When W2Si3C5 in R3m is calculated with PET-OMAD-S (machine-learned potential), the formation energy is 0.12 eV per atom.
When Fe2MnNi2 in R-3m is calculated with DFT (LDA) (remark: doubtful: it includes the strain energy of another functional's geometry), the formation energy is -0.01 eV per atom.